- MnMgSb₂S₄Br₂ (C2/m): r2SCAN+rVV10 Mn 3d electron count per atom (filled states) 5.3, occupied Mn 3d band center relative to the valence band maximum -2.68 eV, Sb 5s electron count per atom (filled states) 1.9, occupied Sb 5s band center relative to the valence band maximum -8.32 eV, Sb 5p electron count per atom (filled states) 2.3, S 3p electron count per atom (filled states) 4.8
- C₁₂H₁₄CoN₄O₆S₂ (P2₁/c): r2SCAN+rVV10 Co 3d electron count per atom (filled states) 7.2, occupied Co 3d band center relative to the valence band maximum -1.93 eV, C 2p electron count per atom (filled states) 2.4, occupied C 2p band center relative to the valence band maximum -5.83 eV, O 2p electron count per atom (filled states) 4.7, occupied O 2p band center relative to the valence band maximum -5.40 eV
- C₁₁H₈O₃ (C2/c): r2SCAN+rVV10 C 2p electron count per atom (filled states) 2.7, occupied C 2p band center relative to the valence band maximum -5.09 eV, H 1s electron count per atom (filled states) 0.7, occupied H 1s band center relative to the valence band maximum -5.91 eV, O 2p electron count per atom (filled states) 4.5, occupied O 2p band center relative to the valence band maximum -4.75 eV
- Ru₂CaGeP (I4mm): r²SCAN P 3p electron count per atom (filled states) 3.5, EF-referenced center of mass of the occupied P 3p partial DOS -4.72 eV